Calculated properties

We ran PBEsol (partly with r2SCAN force constants) + T-matrix and Boltzmann transport on a nickel substitutional on carbon in zinc-blende CSi (neutral charge state) (remark: the same calculation in r2SCAN missed its lab check; may not be converged in the phonon mesh; from a small supercell, whose images affect the defect strongly; the force constants are rough) and found that its threshold defect concentration (lowering the lattice thermal conductivity at 300 K by 10%) is 9.3e+17 cm⁻³ and its threshold defect concentration (lowering the lattice thermal conductivity at 300 K by 50%) is 1.8e+19 cm⁻³.